DFT results

- amorphous Ga11Se89: r2SCAN+rVV10 (remark: a learned potential made the glass) density 4.324 g/cm³, E-modulus 14.6 GPa, average coordination number 2.31, average bond length 2.384 Å, formation energy relative to the pure elements -0.0847 eV atom⁻¹
- melt-quenched amorphous ZrHfOxNy (Zr:Hf = 92:8, O:N = 92:8): r2SCAN with HSE06's shift (remark: a learned potential made the glass) calculated Tauc gap 4.05 eV, optical constant n at 633 nm 2.283
- melt-quenched amorphous Si0.82Ca0.18O1.82: r2SCAN+rVV10 (remark: a learned potential made the glass) density 2.428 g/cm³, E-modulus 69.2 GPa, average cation coordination 4.29, average bond length 1.792 Å, formation energy relative to the pure elements -3.04 eV atom⁻¹
- melt-quenched amorphous Si0.93Li0.07O1.895: r2SCAN+rVV10 (remark: a learned potential made the glass) density 2.231 g/cm³, E-modulus 68.6 GPa, average cation coordination 3.98, average bond length 1.646 Å, formation energy relative to the pure elements -2.95 eV atom⁻¹
- melt-quenched amorphous La0.64Si0.2Hf0.16O1.68: r2SCAN+rVV10 (remark: a learned potential made the glass) density 6.128 g/cm³, E-modulus 78.1 GPa, average cation coordination 6.22, average bond length 2.318 Å, formation energy relative to the pure elements -3.63 eV atom⁻¹
- a-C7Co73Fe7Zr13: DFT (r2SCAN) (remark: a learned potential made the glass) density 8.171 g/cm³, average coordination number 12.0, average bond length 2.573 Å, formation energy relative to the pure elements 0.0475 eV atom⁻¹
- melt-quenched amorphous Sn0.65In0.35O1.82: r2SCAN with HSE06's shift (remark: a learned potential made the glass) optical constant n at 633 nm 2.097
- melt-quenched amorphous N10Pt31Ti9Zr50: DFT (r2SCAN) (remark: a learned potential made the glass) density 10.08 g/cm³, average coordination number 11.5, average bond length 2.959 Å, formation energy relative to the pure elements -0.964 eV atom⁻¹
- melt-quenched amorphous Hf0.54Sc0.35Sr0.11O1.715: r2SCAN with HSE06's shift (remark: a learned potential made the glass) calculated Tauc gap 5.52 eV, optical constant n at 633 nm 2.041
- melt-quenched amorphous La0.84Zr0.16O1.58: DFT (r2SCAN) (remark: a learned potential made the glass) dielectric constant κ (static) 27.5
- a-B15Co71W14: DFT (r2SCAN) (remark: a learned potential made the glass) density 10.73 g/cm³, average coordination number 12.3, average bond length 2.480 Å, formation energy relative to the pure elements 0.111 eV atom⁻¹
- melt-quenched amorphous Ti0.85Hf0.15O2: DFT (r2SCAN) (remark: a learned potential made the glass) dielectric constant κ (static) 29.2
- amorphous Fe69B20Co11: DFT (r2SCAN) (remark: a learned potential made the glass) density 7.479 g/cm³, average coordination number 12.2, average bond length 2.467 Å, formation energy relative to the pure elements 0.0126 eV atom⁻¹
- melt-quenched amorphous Ge43S28Sb6Te23: r2SCAN+rVV10 (remark: a learned potential made the glass) density 4.673 g/cm³, E-modulus 31.7 GPa, average coordination number 2.92, average bond length 2.530 Å, formation energy relative to the pure elements -0.0691 eV atom⁻¹
- melt-quenched amorphous As7Ge23S31Se39: r2SCAN+rVV10 (remark: a learned potential made the glass) density 3.552 g/cm³, E-modulus 14.8 GPa, average coordination number 2.53, average bond length 2.314 Å, formation energy relative to the pure elements -0.174 eV atom⁻¹
- melt-quenched amorphous Sn0.64Ga0.36O1.82: r2SCAN+rVV10 (remark: a learned potential made the glass) density 6.189 g/cm³, E-modulus 129 GPa, average cation coordination 5.47, average bond length 2.017 Å, formation energy relative to the pure elements -1.82 eV atom⁻¹
- melt-quenched amorphous Ti0.64Ta0.36O2.18: r2SCAN with HSE06's shift (remark: a learned potential made the glass) calculated Tauc gap 4.09 eV, optical constant n at 633 nm 2.315
- melt-quenched amorphous Y0.51Zr0.29Lu0.12Ti0.08O1.685: r2SCAN+rVV10 (remark: a learned potential made the glass) density 5.686 g/cm³, E-modulus 130 GPa, average cation coordination 6.33, average bond length 2.219 Å, formation energy relative to the pure elements -3.75 eV atom⁻¹
- amorphous Co74Fe11Y10B5: DFT (r2SCAN) (remark: a learned potential made the glass) density 7.812 g/cm³, average coordination number 12.1, average bond length 2.596 Å, formation energy relative to the pure elements 0.0426 eV atom⁻¹
- melt-quenched amorphous Zr0.8Nb0.2O2.1: DFT (r2SCAN) (remark: a learned potential made the glass) dielectric constant κ (static) 24.0
- a-B8Co18Fe67P7: DFT (r2SCAN) (remark: a learned potential made the glass) density 7.507 g/cm³, average coordination number 12.3, average bond length 2.523 Å, formation energy relative to the pure elements -0.00151 eV atom⁻¹
- melt-quenched amorphous AlSiOxNy (Al:Si = 80:20, O:N = 66:34): r2SCAN+rVV10 (remark: a learned potential made the glass) density 3.096 g/cm³, E-modulus 189 GPa, average cation coordination 4.32, average bond length 1.814 Å, formation energy relative to the pure elements -2.48 eV atom⁻¹
- melt-quenched amorphous Hf0.78Al0.17Ti0.05O1.915: r2SCAN+rVV10 (remark: a learned potential made the glass) density 8.355 g/cm³, E-modulus 146 GPa, average cation coordination 6.07, average bond length 2.062 Å, formation energy relative to the pure elements -3.62 eV atom⁻¹
- amorphous Al52Si40Sr8 oxynitride with 11% N: a learned potential density 2.832 g/cm³, atom density 76.87 atoms/nm³, mean coordination of the cations 4.40